Compound  Space group  Case  Method  Remark  Result
TaSn$_2$  Fddd  r2SCAN-optimized geometry with lattice parameters a < b < c  LAK + Boltzmann transport with a constant relaxation time  the same calculation in r2SCAN missed its lab check on Hall coefficients for a constant mean free path  ordinary weak-field Hall coefficient at 295 K (negative if electron-like) (field along a) -5.69 ×10⁻¹⁰ m³/C; ordinary weak-field Hall coefficient at 295 K (negative if electron-like) (field along b) -4.47 ×10⁻¹⁰ m³/C; ordinary weak-field Hall coefficient at 295 K (negative if electron-like) (field along c) 1.57 ×10⁻¹⁰ m³/C; ordinary weak-field Hall coefficient at 295 K (negative if electron-like) (averaged over directions) -2.86 ×10⁻¹⁰ m³/C
4H-SiC  P63mc  As on Si's site next to a vacancy of C, on the hexagonal site of C and the hexagonal site of Si, net spin 1 μB at charge +2 and 0 μB at charge +1  HISS  -  mass-weighted displacement ΔQ between the charge states (+2/+1) 1.50 amu^½ Å; largest displacement of an atom between the charge states (+2/+1) 0.14 Å
F-doped silicon oxide (SiOF) with 7 at.% F (amorphous Si$_{36}$F$_8$O$_{68}$ model)  -  one Ar atom, diffusion bottleneck in a single cell, its center 2.44 Å from the closest atom of the guest-free glass, closest contact d(Ar–F) = 2.76 Å  transition-state theory on r²SCAN+rVV10  not checked against measurements; the glass is a bond-switching model; uncertain by an order of magnitude or more; a real film may be far more permeable  log10 of the permeability in mol/(m s Pa) (that cell's, dilute gas, 200 °C) -16.9; log10 of the permeability in mol/(m s Pa) (that cell's, dilute gas, 400 °C) -15.9; log10 of the permeability in mol/(m s Pa) (that cell's, dilute gas, 900 °C) -14.9
Al$_2$O$_3$ (amorphous, 7.2 surface OH per nm²)  -  Si atom (in Cl2Si; bonded to 2 Cl, and to O and Al of the surface) of reacted SiCl2 (turned into Cl2HOSi (with OH from the slab, on Al)), areal coverage of 0.90 per square nanometer  HSE06 ΔSCF on r²SCAN+rVV10 geometries  not checked against measurements; one small patch, and a learned potential made the glass; the surface is metastable, as it has a lower form; other products may be lower  core-level Si 2p3/2 binding-energy shift (relative to Si bonded to 2 Cl in gaseous SiCl2) -2.67 eV
SiBr$_2$(CH$_3$)$_2$* → SiBr$_2$CH$_3$* + CH$_3$* on Mo(110)  -  -  r²SCAN+rVV10//rev-vdW-DF2  the same calculation in rev-vdW-DF2 missed its lab check; the path may rise further; only an estimate, as no saddle converged; further bonds break past the saddle  activation barrier from the adsorbed reactant 0.14 eV; energy of the transition state relative to the gas-phase reactant -0.92 eV
Ni on the Cu site at the (101)[010] symmetric tilt grain boundary of θ-CuAl$_2$  -  solute concentration per unit boundary area: 1.08 nm⁻²  DFT-r2SCAN  not checked against measurements; a lower structure of the clean boundary exists  segregation energy from the same sort of site in bulk CuAl2 (negative if bound) (most stable site) -0.10 eV
wurtzite ZnO(0001) with a bridging hydroxyl coverage of 5.6 OH/nm²  -  reaction O-H* + WF6 → O-WF5* + HF (first ligand exchange), in-plane supercell area 1.08 nm²  ωB97M-V//r²SCAN+rVV10  r2SCAN+rVV10 missed its lab check on barriers; a higher saddle may lie on the way; a more strongly bound state lies off this path; other bonds change too; the polar slab has an unscreened field  activation barrier (from the adsorbed state) 1.74 eV
silicon (100)-(2×1) with a single hydrogen on each dimer atom  -  etch step H2O2(g) → H2O (near the surface, with no covalent bond to it) + O (on the site's own Si and its neighbour Si), with the surface's Si-Si (the named bond) parted (the first reaction of H2O2 near the Si-Si dimer bond of (*Si)2(*SiH)Si(OH)), 1.18 nm² slab cell  transition-state theory on RPBE//r²SCAN+rVV10  r2SCAN+rVV10 missed its lab check on barriers; another bond may react more easily  log10 of the rate of crossing the barrier in s⁻¹ (from the gas at 1 Torr, per free site, 25 °C) -10.8; log10 of the rate of crossing the barrier in s⁻¹ (from the gas at 1 Torr, per free site, 250 °C) -5.5; log10 of the rate of crossing the barrier in s⁻¹ (from the gas at 1 Torr, per free site, 600 °C) -2.5
GaN  -  sodium-on-gallium substitution  DFT-HSE06  -  highest stable charge 1 e; lowest stable charge -2 e
methyl-terminated amorphous SiO$_2$ with residual OH (2.8 Si-CH$_3$ and 1.4 OH per nm²), a model of SiOCH  -  reaction OH* + toluidine → C7H8N* + H2O (toluidine = p-toluidine), lateral cell area 1.45 nm², under 10 Pa of gas  transition-state theory on optB88-vdW//r²SCAN+rVV10  r2SCAN+rVV10 missed its lab check on sticking probabilities; one patch of a glass that a learned potential made; the slab may have a lower form  log10 of the net rate per site in s⁻¹, ignoring competing reactions (150 °C) -11.1; log10 of the net rate per site in s⁻¹, ignoring competing reactions (250 °C) -9.2; log10 of the net rate per site in s⁻¹, ignoring competing reactions (350 °C) -8.1; log10 of the net rate per site in s⁻¹, ignoring competing reactions (450 °C) -7.2
reaction Ru(EtCp)(dmpd)* → Ru(cyclo[C(CHCH3)CHCHCHCH])(dmpd)* + H* on Ru(0001) precovered with 7.5 NH per nm²  -  1.59 nm² cell, dmpd: 2,4-dimethylpentadienyl  harmonic transition-state theory on r²SCAN+rVV10//rev-vdW-DF2  the same calculation in rev-vdW-DF2 missed its lab check on clean surfaces' barriers; any barrier to entering the layer is left out; may be too fast, as any rise to the separated fragments isn't counted  log10 of the reaction probability per collision from the gas (300 °C, if the layer doesn't block it) -1.8
In occupying a single Ru vacancy in CsCl-type RuSi, 4.2 Å below the mixed Ru–Si termination of the (110) surface  -  -  rev-vdW-DF2  -  height of In above the clean surface's top atoms -4.16 Å; displacement of In from the lattice site 0.08 Å; distance from In to the nearest Si 2.67 Å; distance from In to the nearest Ru 2.83 Å; Bader charge of In 0.46 e; largest displacement of a host atom 0.25 Å
the gas-phase reaction Al(CH3CH(CH3)O)(C2H5)2 → Al(C2H5)2 + CH3CH(CH3)O  -  -  optB88-vdW//PBE0-D3(BJ)  not checked against measurements  reaction enthalpy at 298 K 466.7 kJ/mol
HfO2 on Ge(001)  -  Hf atom (bonded to 6 O at 2.01 to 2.34 Å; 5.9 Å into the amorphous HfO2 from the interface) in a stack  PBEsol ΔSCF on HSE06 geometries  atoms' shifts narrowly missed their lab check; one small model of the interface; the frozen core made Hf's shifts 21% too large in test molecules  core-level Hf 4f binding-energy shift (relative to the mean line inside the amorphous HfO2) 0.28 eV; initial-state part of the Hf 4f shift (relative to the mean line inside the amorphous HfO2) 0.29 eV; final-state (screening) part of the Hf 4f shift (relative to the mean line inside the amorphous HfO2) -0.01 eV
non-crystalline In-Zn oxide of metal composition In:Zn = 1:2  -  O atom (bonded to 2 In and 2 Zn; 3.03 Å from the defect) at an O vacancy (charge 0; the missing O was bonded to 3 In and 1 Zn; nearest metals In at 1.2 Å, Zn at 2.1 Å, In at 2.3 Å, In at 3.1 Å and In at 3.2 Å)  HSE06 on r²SCAN geometries  such values missed their lab check; a learned potential made the glass; the structure isn't a minimum in HSE06  quadrupole coupling C_Q of ¹⁷O 3.15 MHz
underdense amorphous InGaZnO$_4$ of density 5.24 g/cm³  -  O atom (bonded to 1 In, 1 Ga and 1 Zn at 1.84 to 2.18 Å), non-defective cell, melt-quench realization 2  LAK on r²SCAN geometries  such values missed their lab check; a learned potential made the glass  quadrupole coupling C_Q of ¹⁷O -4.18 MHz
Sc-doped wurtzite GaN with Sc on 41.7% of cation sites  -  (0001) film, +2% biaxial strain, one Ga$_{28}$Sc$_{20}$N$_{48}$ SQS, lowest-barrier unconstrained switching path found, 48 f.u.  HSE06 on r²SCAN+rVV10 geometries  not checked against measurements  switching barrier 58.1 meV per formula unit
O_S point defect in unsupported puckered 2D SnS  -  -  r²SCAN+rVV10 with spin–orbit coupling  one charge is never the lowest in HSE06 (negative U); an unsure charge correction; such values missed their lab check  transition level above valence band (+2/+1) -0.05 eV; transition level below conduction band (+2/+1) 1.83 eV; transition level relative to the vacuum level (+2/+1) -5.01 eV
AlN in the flat-layer P6_3/mmc-type hexagonal structure (planarity imposed), 8.33% of cation sites occupied by Sc  -  +1% biaxial strain relative to the wurtzite phase's (0001) plane, one Al$_{44}$Sc$_4$N$_{48}$ SQS cell  DFT-r2SCAN  not checked against measurements  lattice constant a 3.177 Å; lattice constant c 4.379 Å
4H polytype of SiC (P6₃mc) with indium substituted for 6.25% of its carbon atoms (3.0×10²¹ dopants per cm³)  -  charge-neutral periodic doping, hexagonal site bonded to 4 silicon atoms, cell fixed to the undoped r2SCAN lattice, dopant site symmetry 3m, no spin-orbit interaction  TASK on r²SCAN geometries  not checked against measurements; another form is close in energy, and other methods may prefer it  shift on doping of the lowest level into which the valence band edge splits (majority spin) -0.308 eV; spectral weight of the lowest level into which the valence band edge splits (majority spin) 71 %; shift on doping of the second-lowest level into which the valence band edge splits (majority spin) 3.924 eV; spectral weight of the second-lowest level into which the valence band edge splits (majority spin) 10 %
polar orthorhombic (Pca21) HfO2  -  (111) film at -3% biaxial strain, single domain, axis 1 the long one and 3 along the polarization as counted from fluorite  r²SCAN+rVV10  not checked against measurements  elastic constant C11 484 GPa; elastic constant C22 443 GPa; elastic constant C33 408 GPa; elastic constant C23 150 GPa; elastic constant C13 156 GPa; elastic constant C12 207 GPa
Cl atom transfer from adsorbed SiHCl to the Si-terminated CoSi$_2$(111) surface, leaving SiH*  -  -  rev-vdW-DF2  this method missed its lab check; the barrier may be too low, as DFT didn't follow the whole path  activation barrier from the adsorbed reactant 0.79 eV
scission of CH$_2$C(CH$_2$)NH* into CH$_2$C(CH$_2$)N* and H* on the (100) face of the δ phase of Ni$_2$Si terminated by Ni (axes b < a < c)  -  -  r²SCAN+rVV10//rev-vdW-DF2  not checked against measurements  reaction energy (each species adsorbed separately) 0.15 eV
zinc-blende GaAs  F-43m  vanadium (V, which isn't a vacancy) on Ga's site, net spin 2 μB at charge 0 and 3 μB at charge -1  DFT-r2SCAN  one charge would lose its carrier to a band; such energies were too low in their lab check  vertical emission energy if radiative (hole capture at charge -1) 0.95 eV